Q: What does r²SCAN-L give for Co2IrW in Cmcm?
A: The density of states within about 0.2 eV of the Fermi level is 0.582 states/eV per atom, the spin polarisation near the Fermi level is 6.47 % and the largest spin moment on one atom is 0.608 μB.

Task: estimate the DFT (PBEsol) result for Pb2OF2 in P42/nmc (cell parameters taken from Sn2OF2).
Answer: computed band gap 2.47 eV